Simulation summary

| compound | system | method | on-site force constant of Mn (in any direction) [eV/Å²] |
|---|---|---|---|
| GaAs | Mn interstitial defect (Mn_i), net charge: +2, number of unpaired electrons: 5 | r²SCAN | 6.3 |